[HSE06] H interstitial near the amorphous Al2O3/amorphous Si3N4 interface, on the a-Al2O3 side, 0.5 Å from interface 2, bonds: 1 O at charge +1, 2 Al at charge -1 (remark: one site in one model; its depth differs with its charge; this method missed its lab check): defect level (+1/-1) above EV of a-Si3N4 = 1.81 eV, (+1/-1) charge transition level below the CBM of amorphous Si3N4 = 2.64 eV, defect level (+1/-1) above EV of a-Al2O3 = 3.97 eV, (+1/-1) charge transition level below the CBM of amorphous Al2O3 = 1.47 eV
[HISS] regular N atom (as a self-trapping site) near the interface of SiO2 on Si3N4, 3.1 Å deep in the a-Si3N4 layer measured from interface 1, bonded to 3 Si (remark: one site in one model; the same calculation in HSE06 missed its lab check): defect level (0/-1) above EV of a-Si3N4 = 3.91 eV